Pd₂Rh₃Fe₃ (No. 71) was studied in DFT-r2SCAN, where its mean Bader basin volume (Fe) equals 10.3 Å³, its mean Bader basin volume (Rh) equals 16.6 Å³ and its mean Bader basin volume (Pd) equals 15.4 Å³. Within DFT-r2SCAN, CuPtSc₂ (No. 225) is found to have a mean Bader basin volume (Sc) of 10.7 Å³, a mean Bader basin volume (Pt) of 28.8 Å³ and a mean Bader basin volume (Cu) of 19.0 Å³. Within DFT-r2SCAN, Zn₃Pt₄Sr₂Ge (No. 115) is found to have a mean Bader basin volume (Sr) of 17.8 Å³, a mean Bader basin volume (Pt) of 25.3 Å³, a mean Bader basin volume (Zn) of 13.8 Å³ and a mean Bader basin volume (Ge) of 16.8 Å³. Within DFT-r2SCAN, GaRu₂CaP (No. 107) is found to have a mean Bader basin volume (Ca) of 13.1 Å³, a mean Bader basin volume (Ru) of 19.2 Å³, a mean Bader basin volume (Ga) of 16.0 Å³ and a mean Bader basin volume (P) of 17.6 Å³.